Simulation summary

Q: What does r2SCAN give for Ba3SrF8 (I4/mmm) (at 300 K)?
A: The frequency below which heat is carried (50%) is 45 cm-1 and the frequency below which heat is carried (90%) is 120 cm-1.

Q: What does r2SCAN give for orthorhombic Pt₅Al₃ (Pbam) (at 300 K)?
A: The frequency below which heat is carried (50%) is 47 cm-1 and the frequency below which heat is carried (90%) is 123 cm-1.

Task: estimate the r2SCAN+rVV10 result for monoclinic TaS₃ (C2/m) (at 300 K).
Answer: frequency below which heat is carried (50%) 52 cm-1 and frequency below which heat is carried (90%) 126 cm-1

Q: What does r2SCAN give for Ca2P2Se6 (P21/c) (at 300 K)?
A: The frequency below which heat is carried (50%) is 31 cm-1 and the frequency below which heat is carried (90%) is 97 cm-1.

Q: What does r2SCAN give for orthorhombic CaLaGaO₄ (Pnma) (at 300 K)?
A: The frequency below which heat is carried (50%) is 54 cm-1 and the frequency below which heat is carried (90%) is 144 cm-1.

Task: estimate the r2SCAN result for L12 Mn₃Ir (at 300 K) (remark: These force constants put the top of the spectrum at 283 cm⁻¹, where frozen waves give 303, so the fit is doubtful).
Answer: frequency below which heat is carried (50%) 94 cm-1 and frequency below which heat is carried (90%) 210 cm-1

Q: What does r2SCAN+rVV10 give for K3ScP2 (Ibam) (at 300 K)?
A: The frequency below which heat is carried (50%) is 41 cm-1 and the frequency below which heat is carried (90%) is 174 cm-1.

Task: estimate the r2SCAN result for monoclinic RbGdW₂O₈ (C2/c) (at 600 K).
Answer: frequency below which heat is carried (50%) 56 cm-1 and frequency below which heat is carried (90%) 418 cm-1